Calculated properties

langasite-type Ba₃Fe₃Si₂TaO₁₄, Siᵢ×, 46 atoms per supercell, pure elements as reference / r2SCAN+rVV10 (remark: not the ground state) / defect formation energy: -1.53 eV